Simulation summary

An In atom (with a share of the trapped electrons; neighbours O at 2.07, 2.15, 2.23 and 2.28 Å; nearest metal In at 2.83 Å; 3.31 Å from the defect) at interstitial H (charge -1; as a hydroxyl; nearest metals In at 2.6 Å, In at 3.0 Å, In at 3.0 Å, In at 3.3 Å and In at 3.3 Å) in amorphous InZnO_x (In/Zn = 5/1) was studied in r²SCAN (remark: not checked against measurements; a learned potential made the glass; the structure isn't a minimum in HSE06; it may ionize in a larger cell; metals trap two of the electrons, and in HSE06 such forms are almost never as stable as charge +1; includes a lasting rearrangement of the glass; without the cell's charged background, about 0.2 eV higher per unit of positive charge; with the core hole its sign may differ), where its initial-state indium 1s core-electron binding energy minus its mean value in the film without defects equals 0.54 eV and its initial-state contribution to the In 1s binding energy shift, referenced to the same atom with no defect present equals 0.65 eV.